| Formula | Case | Theory | Shortest bond from adsorbate Mo to surface Cu [Å] |
|---|---|---|---|
| MoCl5 adsorbed on bare Cu(111) | coverage 1.14 per nm², intact | rev-vdW-DF2 | 2.60 |